Computed values

NH3* → NH2* + H* on Mo(321) precovered with 3.0 (CH3)3CN/nm², 1.67 nm² cell | harmonic transition-state theory on rev-vdW-DF2 (remark: this method missed its lab check on clean surfaces' barriers; the layer has a lower arrangement that the search missed; counts from the reactant's rearranged layer; the top may be too high, as its layer is in a higher form than the reactant's; the search may have missed a lower arrangement of the layer; any barrier to entering the layer is left out) | log10 of the reaction probability per collision from the gas (300 °C, if the layer doesn't block it) -0.2
reaction Ir(EtCp)(chd)* → Ir(cyclo[C(CHCH3)CHCHCHCH])(chd)* + H* on Ir(111) precovered with 5.6 CO per nm², 1.61 nm² cell, chd: 1,3-cyclohexadiene | harmonic transition-state theory on r²SCAN+rVV10//rev-vdW-DF2 (remark: the same calculation in rev-vdW-DF2 missed its lab check on clean surfaces' barriers; any barrier to entering the layer is left out; may be too fast, as any rise to the separated fragments isn't counted) | log10 of the reaction probability per collision from the gas (300 °C, if the layer doesn't block it) 0.0
the reaction SiH(CH3)3* → Si(CH3)3* + H* on Ru(0001) precovered with 9.8 O per nm², 1.02 nm² cell | harmonic transition-state theory on optB88-vdW//rev-vdW-DF2 (remark: the same calculation in rev-vdW-DF2 missed its lab check on clean surfaces' barriers; any barrier to entering the layer is left out; may be too fast, as any rise to the separated fragments isn't counted) | log10 of the reaction probability per collision from the gas (300 °C, if the layer doesn't block it) 0.0
the reaction (CH3)3CNH2* → CH3C(CH2)(CH3)NH2* + H* on Rh(111) precovered with 1.9 (Cp) per nm², 1.57 nm² cell | harmonic transition-state theory on rev-vdW-DF2 (remark: this method missed its lab check on clean surfaces' barriers; any barrier to entering the layer is left out; may be too fast, as any rise to the separated fragments isn't counted) | log10 of the reaction probability per collision from the gas (300 °C, if the layer doesn't block it) -0.4
decomposition of SiH3N(CH3)2* to N(CH3)2* + SiH3* on t-WSi2(112) with Si termination and a precoverage of 6.4 Br/nm², 1.24 nm² cell | harmonic transition-state theory on RPBE//rev-vdW-DF2 (remark: the layer has a lower arrangement that the search missed; the surface itself rearranges; may be too fast, as any rise to the separated fragments isn't counted) | log10 of the reaction probability per collision from the gas (300 °C, if the layer doesn't block it) -38.4
dissociation of adsorbed PtCl2(CO)2 into adsorbed PtCl(CO)2 and adsorbed Cl on the Si-terminated (011) surface of PtSi (b < a < c setting) precovered with 17.7 Pt per nm², 1.58 nm² cell | harmonic transition-state theory on RPBE//rev-vdW-DF2 (remark: the surface itself rearranges; may be too fast, as any rise to the separated fragments isn't counted) | log10 of the reaction probability per collision from the gas (300 °C) 0.0
reaction HCl* → Cl* + H* on Ru/Si-terminated CsCl-type RuSi(110) precovered with 3.1 Cl per nm², 0.97 nm² cell | harmonic transition-state theory on RPBE//rev-vdW-DF2 (remark: any barrier to entering the layer is left out) | log10 of the reaction probability per collision from the gas (300 °C, if the layer doesn't block it) -4.8
the reaction Al(EtCp)Cl2* → Al(EtCp)Cl* + Cl* on Al-terminated NiAl(100) | harmonic transition-state theory on RPBE//rev-vdW-DF2 | log10 of the reaction probability per collision from the gas (300 °C) 0.0
SiHCl3* → SiCl3* + H* on Co-precovered Co/Si-terminated CoSi(100) (20.5 Co/nm²), 1.17 nm² cell | harmonic transition-state theory on optB88-vdW//rev-vdW-DF2 (remark: the same calculation in rev-vdW-DF2 missed its lab check on clean surfaces' barriers; the path may rise further; only an estimate, as no saddle converged; may be too fast, as any rise to the separated fragments isn't counted; further bonds break past the saddle) | log10 of the reaction probability per collision from the gas (300 °C) -1.8
reaction Ni(CH2CHCH2)2* → Ni(CH2CHCH2)* + CH2CHCH2* on Ni-terminated δ-Ni2Si(100) (axes b < a < c) precovered with 4.8 I per nm², 1.05 nm² cell | harmonic transition-state theory on RPBE//rev-vdW-DF2 (remark: the layer rearranges into a higher form than its reference, and a lower one may exist; may be too fast, as any rise to the separated fragments isn't counted) | log10 of the reaction probability per collision from the gas (300 °C, if the layer doesn't block it) -24.5
reaction AlH(CH3)2* → Al(CH3)2* + H* on Al-terminated θ-CuAl2(001) precovered with 2.2 hfac per nm², 1.83 nm² cell, hfac: hexafluoroacetylacetonate | harmonic transition-state theory on RPBE//rev-vdW-DF2 (remark: the layer has a lower arrangement that the search missed; counts from the reactant's rearranged layer; the search may have missed a lower arrangement of the layer) | log10 of the reaction probability per collision from the gas (300 °C, if the layer doesn't block it) -8.5
dissociation of Al(N(CH3)2)2(Cp)* into Al(N(CH3)2)(Cp)* and N(CH3)2* on Al/Ru-terminated RuAl(110) | harmonic transition-state theory on optB88-vdW//rev-vdW-DF2 (remark: the same calculation in rev-vdW-DF2 missed its lab check on barriers) | log10 of the reaction probability per collision from the gas (300 °C) 0.0
SiH2Cl2* → SiHCl2* + H* on Cl-precovered Ni/Si-terminated NiSi(111) (6.9 Cl/nm²), 1.16 nm² cell | harmonic transition-state theory on RPBE//rev-vdW-DF2 | log10 of the reaction probability per collision from the gas (300 °C, if the layer doesn't block it) -18.3
reaction Ti(N(CH3)2)2Cl2* → Ti(N(CH3)2)2Cl* + Cl* on Si-terminated C54-TiSi2(111) precovered with 17.6 Ti per nm², 1.36 nm² cell | harmonic transition-state theory on optB88-vdW//rev-vdW-DF2 (remark: the same calculation in rev-vdW-DF2 missed its lab check on clean surfaces' barriers; the program warned about an electronic state; may be too fast, as any rise to the separated fragments isn't counted) | log10 of the reaction probability per collision from the gas (300 °C) 0.0
reaction H2* → 2 H* on Si-terminated TaSi2(10-12) precovered with 15.7 H per nm², 1.53 nm² cell | harmonic transition-state theory on RPBE//rev-vdW-DF2 (remark: the layer has a lower arrangement that the search missed; the surface itself rearranges; counts from the reactant's rearranged layer; the search may have missed a lower arrangement of the layer; DFT didn't follow the whole path) | log10 of the reaction probability per collision from the gas (300 °C, if the layer doesn't block it) -12.8
Cl loss from MoOCl4* to give MoOCl3* and Cl* on the Si-terminated (110) facet of Mo3Si already carrying 17.7 Mo adatoms per nm², 1.35 nm² cell | harmonic transition-state theory on r²SCAN+rVV10//rev-vdW-DF2 (remark: the same calculation in rev-vdW-DF2 missed its lab check on clean surfaces' barriers; may be too fast, as any rise to the separated fragments isn't counted) | log10 of the reaction probability per collision from the gas (300 °C) 0.0
HF* dissociation to F* + H* on F-precovered (15.0 nm⁻²) Al-terminated Al3Ti(110), 1.4 nm² cell | harmonic transition-state theory on rev-vdW-DF2 (remark: this method missed its lab check on clean surfaces' barriers; the layer has a lower arrangement that the search missed; the barrier may be too high, as the path starts above the reactants' lowest state; the surface itself rearranges; counts from the reactant's rearranged layer; the top may be too high, as its layer is in a higher form than the reactant's; may include a further rebuilding of the surface; a lower path, on which other bonds change too, may exist; the saddle is mainly another motion than the bond's breaking) | log10 of the reaction probability per collision from the gas (300 °C, if the layer doesn't block it) -15.3